[r²SCAN+rVV10] In2Sn2Te5 (space group C2/m): ΔHf = -0.26 eV per atom
[DFT-r2SCAN] SrBiOsO6 (space group P-31c), Mössbauer hyperfine parameters of 189Os: Os Mössbauer isomer shift with respect to the ¹⁸⁹Ir source = -1.40 mm/s
[r²SCAN+U shifted to the HSE06 gap] SrCo2O4 (space group Pmmn): lowest photon energy with direct absorption coefficient α_dir ≥ 1 μm⁻¹ = 4.15 eV, calculated absorption edge offset above Eg = 0.14 eV, lowest photon energy with direct absorption coefficient α_dir ≥ 10 μm⁻¹ = 4.38 eV, optical absorption coefficient for vertical transitions at a wavelength of 589 nm = 0.00 per μm, ideal PCE at 0.5 μm absorber thickness (direct transitions only) = 0.0 %
[DFT-r2SCAN] orthorhombic CuS (space group Cmcm): resistivity–mean free path product along the worst axis = 134 ×10⁻¹⁶ Ω m²
[r²SCAN+U] AgPu4O12 (space group P-1): Ag atomic magnetic moment μ(Ag) = 0.05 μB
[DFT-r2SCAN] TiNbMn2 (space group P4/mmm): EFG asymmetry parameter η at the Mn site = 0.43, abs(CQ) for Mn = 3.50 MHz, frequency of the uppermost Mn NQR line = 1.02 MHz
[r²SCAN+rVV10] BiCuSe3 (space group C2/m): interband ε2 at 0.5 eV = 8.0, interband ε2 at 0.75 eV = 5.4, interband ε2 at 1 eV = 7.9, interband ε2 at 1.25 eV = 10, interband ε2 at 1.5 eV = 12, interband ε2 at 2 eV = 12
[DFT-r2SCAN] CeZn (space group Pm-3m): R at λ = 450 nm = 54 %, R at λ = 550 nm = 63 %, R at λ = 633 nm = 58 %, R at λ = 650 nm = 57 %
[DFT-r2SCAN] HfZrSb (space group P4/nmm): average imaginary part of the interband relative permittivity (800–2500 nm) = 27
[r²SCAN shifted to the HSE06 gap] BaCu(SeO3)2 (space group P21/c): long-wavelength refractive index = 1.82, optical dielectric constant = 3.32, RI at 589 nm = 1.85, long-wavelength birefringence = 0.026, birefringence (λ = 589 nm) = 0.034, Abbe number Vd = 35
[DFT-r2SCAN] LiNiZnGa (space group F-43m): ΔHf = -0.33 eV per atom
[r²SCAN+U] GeV2O6 (space group P-1): average Bader charge of Ge = 2.58 e, average Bader charge of V = 2.22 e, average Bader charge of O = -1.17 e
[DFT-HSE06] RbK2AgO (space group P4/mmm): calculated band-gap energy = 1.16 eV
[r²SCAN+rVV10] TlAt5 (space group Cm): formation energy relative to the convex hull = 55 meV/atom, density ρ = 7.30 g/cm^3, heat of formation with spin-orbit effects included = -0.090 eV per atom
[r²SCAN+rVV10] CsHICl (space group Pm): abs(CQ) for H = 0.077 MHz, frequency of the uppermost H NQR line = 0.058 MHz, EFG tensor eigenvalue Vzz for I = 19.6 ×10²¹ V/m², EFG asymmetry parameter η at the I site = 0.04, abs(CQ) for I = 327 MHz, frequency of the uppermost I NQR line = 98.0 MHz
[r²SCAN+U] ZnFe4F12 (space group C2/m): formation energy relative to the convex hull = 56 meV/atom, density ρ = 3.83 g/cm^3
[DFT-HSE06] Fr3O4At (space group Imm2): calculated minimum direct energy gap = 3.06 eV, calculated electronic band gap Eg with SOC included = 2.85 eV, calculated Eg^dir (with SOC) = 2.90 eV
[DFT-r2SCAN] SrLaRh2O6 (space group Imm2): average volume per atom = 12.3 Å3/atom
[DFT-r2SCAN] Zr3Ru5B2 (space group P4/mbm): electronic density of states at the Fermi level N(EF) = 0.52 per eV per atom
[DFT-r2SCAN] YAuAl (space group P-62m): ΔHf = -0.87 eV per atom
[DFT-r2SCAN] La6Co2In (space group C2/m): electronic density of states at the Fermi level N(EF) = 0.67 per eV per atom
[DFT-r2SCAN] HfFe4P12 (space group Im-3): average volume per atom = 13.5 Å3/atom
[r²SCAN+rVV10] InGaThBr6 (space group P-31c): EFG tensor eigenvalue Vzz for In = 1.35 ×10²¹ V/m², EFG asymmetry parameter η at the In site = 0.00, abs(CQ) for In = 25.3 MHz, frequency of the uppermost In NQR line = 4.21 MHz, EFG tensor eigenvalue Vzz for Ga = 0.47 ×10²¹ V/m², EFG asymmetry parameter η at the Ga site = 0.00
[DFT-r2SCAN] Ca3Be6(B3O10)(BO3)2F (space group P63/m): average Bader volume of Ca = 11.5 Å3, average Bader volume of Be = 1.4 Å3, average Bader volume of B = 1.3 Å3, average Bader volume of O = 13.0 Å3, average Bader volume of F = 12.1 Å3
[DFT-r2SCAN] ScPtCu2 (space group I4/mmm): optical dielectric constant (real part, 633 nm) = 13, Im(ε) at 633 nm = 15
[DFT-r2SCAN] CaLaIn4 (space group F-43m): electronic density of states at the Fermi level N(EF) = 0.70 per eV per atom
[DFT-r2SCAN] Ta5Mo4Ni (space group P4/mmm): average Bader volume of Ta = 15.4 Å3, average Bader volume of Mo = 17.6 Å3, average Bader volume of Ni = 14.9 Å3
[DFT-r2SCAN] BaLaReN4 (space group P21/m): calculated minimum direct energy gap = 2.61 eV, calculated electronic band gap Eg with SOC included = 2.57 eV
[r²SCAN+rVV10 shifted to the HSE06 gap] Tl3La2BiS6 (space group C2/m): long-wavelength refractive index = 2.82, optical dielectric constant = 7.93, RI at 589 nm = 3.15, long-wavelength birefringence = 0.013, birefringence (λ = 589 nm) = 0.049, lowest photon energy with direct absorption coefficient α_dir ≥ 1 μm⁻¹ = 2.60 eV
[r²SCAN+U] BaMnRuO6 (space group P312): formation energy relative to the convex hull = 14 meV/atom, density ρ = 5.03 g/cm^3
[DFT-r2SCAN] La8Au2C (space group C2/m): average Bader volume of La = 32.6 Å3, average Bader volume of Au = 37.4 Å3, average Bader volume of C = 19.3 Å3
[DFT-r2SCAN] Na3CdF6 (space group R-3): magnetization = 0.080 T, Fermi-level spin polarization = -100 %